First-principles data

At the r2SCAN+rVV10 level, (101)-oriented anatase-phase TiO2 with HBr adsorbed on its previously bare surface at an areal density of 0.9 nm⁻² (1.16 nm² cell) (remark: from a provisional projection) shows an ICOHP(Br-Ti), mean for added Br bonded to 1 Ti of -3.50 eV and an ICOBI-derived mean bond order of Br–Ti bonds formed by added Br having 1 Ti in the first coordination shell of 0.79.